Simulation summary

formula, system, method, remark, result
C2H6 adsorbate on a Mo/Si-terminated (110) slab of tetragonal MoSi2, -, optB88-vdW//rev-vdW-DF2, the same calculation in rev-vdW-DF2 missed its lab check, "surface binding energy of the adsorbate, Eb (negative if bound) -0.40 eV; E_form using CH4 gas and H2 gas as references 0.31 eV"
N dangling bond (backed by two Si) near the interface of nitrided SiO2 on Si0.75Ge0.25(110) strained to Si, "in the Si0.75Ge0.25, 0.2 Å away from interface 2", TASK, one site in one model; shallow levels aren't counted; the defect moves or rebonds away from this site, thermodynamically stable charge state for EF at the Si0.75Ge0.25 valence band maximum 1 e; q (EF at Si0.75Ge0.25 CBM) 0.00 e